Simulation summary

crystal	case	theory	remark	result
the reaction HCOOH* → HCOO* + H* on Ru(10-15) precovered with 1.2 dmbd per nm²	1.69 nm² cell, dmbd: 2,3-dimethylbutadiene	harmonic transition-state theory on r2SCAN+rVV10//rev-vdW-DF2	the same calculation in rev-vdW-DF2 missed its lab check on clean surfaces' barriers; any barrier to entering the layer is left out	log10 of the reaction probability per collision from the gas (300 °C, if the layer doesn't block it) 0.0
breakdown of Zn(C<sub>2</sub>H<sub>5</sub>)<sub>2</sub>* into Zn(C<sub>2</sub>H<sub>5</sub>)* and C<sub>2</sub>H<sub>5</sub>* on an Rh(111) surface carrying a preadsorbed Zn layer of 15.9 atoms per nm²	slab cell with a surface area of 1.01 nm²	harmonic transition-state theory on RPBE//rev-vdW-DF2	may be too fast, as any rise to the separated fragments isn't counted	log10 of the reaction probability per collision from the gas (300 °C) -11.7
CH<sub>3</sub>CH<sub>2</sub>I* dissociation to C<sub>2</sub>H<sub>5</sub>* + I* on PF<sub>3</sub>/Mo(110) with 3.6 PF<sub>3</sub> species/nm²	slab cell with a surface area of 1.12 nm²	harmonic transition-state theory on rev-vdW-DF2	this method missed its lab check on clean surfaces' barriers; any barrier to entering the layer is left out; further bonds break past the saddle	log10 of the reaction probability per collision from the gas (300 °C, if the layer doesn't block it) 0.0
CH<sub>3</sub>CH<sub>2</sub>I* dissociation to CH<sub>3</sub>CHI* + H* on CH<sub>2</sub>CHCH<sub>2</sub>/Ir(111) with 2.9 CH<sub>2</sub>CHCH<sub>2</sub> species/nm²	slab cell with a surface area of 1.03 nm²	harmonic transition-state theory on RPBE//rev-vdW-DF2	the layer rearranges into a higher form than its reference, and a lower one may exist; any barrier to entering the layer is left out	log10 of the reaction probability per collision from the gas (300 °C, if the layer doesn't block it) -23.0